In$_{2}$PdLi [Fm$\bar{3}$m], (3 3 1) face / r²SCAN+rVV10 / E$_{surf}$: 0.99 J/m2
SnAu$_{5}$ [P$\bar{6}$2m], (10$\bar{1}$0) face / r2SCAN / E$_{surf}$: 0.61 J/m2
L10 HgPd, (0 0 1) face / r2SCAN / E$_{surf}$: 1.10 J/m2
CsBa2PtAg4 [R-3m], (01-18) surface / r2SCAN / E$_{surf}$: 0.39 J/m2
Pt2PdSi [I4/mcm], (001) surface / r2SCAN / E$_{surf}$: 1.71 J/m2
PdPb2 [I4/mcm], (312) surface / r²SCAN+rVV10 / E$_{surf}$: 0.75 J/m2
Cd$_{2}$Cs$_{2}$O$_{3}$ [C2/m], (2 0 $\bar{1}$) face / r²SCAN+rVV10 / E$_{surf}$: 0.71 J/m2
AuGa [Pnma], (110) surface / r2SCAN / E$_{surf}$: 0.84 J/m2
TlLa$_{3}$ [Pm$\bar{3}$m], (1 0 0) face / PBE / E$_{surf}$: 0.76 J/m2
NaCl-type PaN, (1 1 1) face / PBE / E$_{surf}$: 2.10 J/m2
Ni$_{2}$LuB$_{2}$C [I4/mmm], (1 1 2) face, non-spin-polarized / r2SCAN / E$_{surf}$: 1.79 J/m2
distorted perovskite HfSrS$_{3}$, (0 1 0) face / r²SCAN+rVV10 / E$_{surf}$: 0.83 J/m2
ZnRh [Pm$\bar{3}$m], (2 1 0) face / r2SCAN / E$_{surf}$: 2.10 J/m2
ThCa$_{2}$Ba$_{3}$Si$_{3}$ [P4/nmm], (0 0 1) face / PBE / E$_{surf}$: 0.30 J/m2
InPtCl$_{7}$ [C222], (1 0 0) face / r²SCAN+rVV10 / E$_{surf}$: 0.20 J/m2
AcSb [Fm$\bar{3}$m], (1 0 0) face / PBE / E$_{surf}$: 0.46 J/m2